First-principles data

hexagonal Ti3Pd3Ge2Si (P-62m), (10-10) surface, d_slab = 22.6 Å | HSEsol | work function: 3.7 eV
tetragonal Ti5PtZn2 (I4/mmm), (100) surface, d_slab = 9.5 Å | GGA-PBEsol | work function: 4.1 eV
rhombohedral Zr2AlC (R-3m), (11-20) surface, d_slab = 8.2 Å | DFT-LDA | work function: 3.3 eV
ZrTiC2 (R-3m), (11-20) surface, 9.5 Å film | HSE | work function: 3.5 eV
orthorhombic Rh2Si (Pnma), (100) surface, d_slab = 8.0 Å | r²SCAN+rVV10 | work function: 4.5 eV
tetragonal MnPdAl2 (P4/mmm), (110) surface, d_slab = 8.0 Å | vdW-DF-C09 | work function: 4.7 eV
hexagonal Sc3RuGa2Al3 (P-62m), (10-10) surface, d_slab = 5.7 Å | HSE | work function: 3.3 eV
rhombohedral Ba2PtPdGa6 (R-3m), (11-20) surface, d_slab = 13.1 Å | optPBE-vdW | work function: 3.8 eV
orthorhombic Sc2Pd2Ga (Immm), (100) surface, d_slab = 8.5 Å | optB88-vdW | work function: 4.2 eV
tetragonal Zr4Al (I4/m), (110) surface, d_slab = 19.8 Å | vdW-DF3-opt1 | work function: 3.6 eV
trigonal MgY2Rh3 (P-3m1), (10-10) surface, d_slab = 12.1 Å | rev-vdW-DF2 | work function: 3.8 eV
LaYGe3 (Cmcm), (001) surface, 4.0 Å film | HSE | work function: 3.9 eV
MnSi2, (001) film, about 15 Å thick, with Au for the outermost Si | WC | work function: 4.8 eV
rhombohedral IrCo4Ni2 (R3m), (11-20) surface, d_slab = 3.8 Å | GGA-PBEsol | work function: 4.6 eV
tetragonal RuIrCuAl (P4mm), (110) surface, d_slab = 10.1 Å | vdW-DF3-opt1 | work function: 5.1 eV
orthorhombic Ti3VC3 (Cmcm), (001) surface, d_slab = 8.6 Å | r²SCAN | work function: 4.0 eV